Computed values

We ran r2SCAN+rVV10 on InSmBa$_3$S$_6$ [R$\bar{3}$c] (at 300 K) and found that its cutoff frequency for 50% of the phonon heat transport in 100 nm grains is 47 1/cm and its cutoff frequency for 90% of the phonon heat transport in 100 nm grains is 160 1/cm.
We ran r2SCAN on Ba3CrO6 [Cmc21] and found that its largest linear electro-optic coefficient is 10.7 pm/V, its largest EO figure of merit n³r is 103 pm/V and its max. EO figure of merit n³r/ε$_r$ (ε$_r$ parallel to the field) is 7.06 pm/V.
When the Cd 3d5/2 core level of chalcopyrite CdSiAs2 [I-42d] is calculated with HSE06, the core-level-to-VBM binding energy difference is 402.13 eV.
When CrAlZnS$_4$ [Imma] is calculated with r2SCAN and PBEsol+U, the static dielectric constant is 11.6.